[r²SCAN] SrMgSbH in P3m1, temperature: 600, doping: 20: transport effective mass of electrons for n = 10²⁰ cm⁻³ at 600 K = 0.34 m_e, complexity factor N_v*K* at an electron doping level of 10²⁰ cm⁻³ and T = 600 K = 7.1, peak thermoelectric power factor (PF) for electrons along the most favorable axis at 600 K with a constant relaxation time of 10 fs = 72.1 μW/(cm K²), transport effective mass of holes for p = 10²⁰ cm⁻³ at 600 K = 0.68 m_e, p-type Fermi surface complexity factor N_v*K* at 10²⁰ cm⁻³ and 600 K = 1.3, best-axis power factor S²σ at optimal hole doping at 600 K for a relaxation time of 10 fs = 23.4 μW/(cm K²)
[r²SCAN] monoclinic Hg₂O in P2₁/m, No. 11, temperature: 600, doping: 20: transport effective mass of electrons for n = 10²⁰ cm⁻³ at 600 K = 0.60 m_e, complexity factor N_v*K* at an electron doping level of 10²⁰ cm⁻³ and T = 600 K = 2.8, peak thermoelectric power factor (PF) for electrons along the most favorable axis at 600 K with a constant relaxation time of 10 fs = 42.0 μW/(cm K²), transport effective mass of holes for p = 10²⁰ cm⁻³ at 600 K = 0.70 m_e, p-type Fermi surface complexity factor N_v*K* at 10²⁰ cm⁻³ and 600 K = 2.3, best-axis power factor S²σ at optimal hole doping at 600 K for a relaxation time of 10 fs = 46.3 μW/(cm K²)
[r²SCAN] tetragonal SnS₂ in I4̄2d, No. 122, temperature: 600, doping: 20: transport effective mass of electrons for n = 10²⁰ cm⁻³ at 600 K = 0.50 m_e, complexity factor N_v*K* at an electron doping level of 10²⁰ cm⁻³ and T = 600 K = 0.7, peak thermoelectric power factor (PF) for electrons along the most favorable axis at 600 K with a constant relaxation time of 10 fs = 6.2 μW/(cm K²), transport effective mass of holes for p = 10²⁰ cm⁻³ at 600 K = 2.37 m_e, p-type Fermi surface complexity factor N_v*K* at 10²⁰ cm⁻³ and 600 K = 2.8, best-axis power factor S²σ at optimal hole doping at 600 K for a relaxation time of 10 fs = 47.6 μW/(cm K²)
[r²SCAN] Cu2SiSe3 in Imm2, temperature: 600, doping: 20: transport effective mass of electrons for n = 10²⁰ cm⁻³ at 600 K = 0.38 m_e, complexity factor N_v*K* at an electron doping level of 10²⁰ cm⁻³ and T = 600 K = 3.3, transport effective mass of holes for p = 10²⁰ cm⁻³ at 600 K = 0.66 m_e, p-type Fermi surface complexity factor N_v*K* at 10²⁰ cm⁻³ and 600 K = 2.1, two-signed Seebeck coefficient S (T = 600 K) = 11 μV K⁻¹